First-principles data

At the r²SCAN level, the Si_Al-Hᵢ complex in zinc-blende aluminium arsenide (F4̄3m) (charge state 0, C_3v symmetry) shows a bond length H-Si (at the defect, 64-site cell, one k-point) of 1.538 Å and a net spin moment of 0 μB.